First-principles data

According to RPBE//r2SCAN+rVV10, the ligand transfer F* + BCl3 → Cl* + BFCl2, which hands Cl to a top Al atom (originally bonded to 5 F; already with 2 Cl in place of as many F) on 5-coordinate surface site on α-AlF3(01-12) (1.92 nm² slab cell) (remark: not checked against measurements; other bonds change too; the ligand ends on another atom) has a net reaction energy including product desorption, relative to the separated reactants of -0.34 eV.
According to r2SCAN meta-GGA, the point defect Ti_i in WC in No. 187 (remark: not checked against measurements) has a solution energy of Ti relative to bulk Ti of 9.65 eV.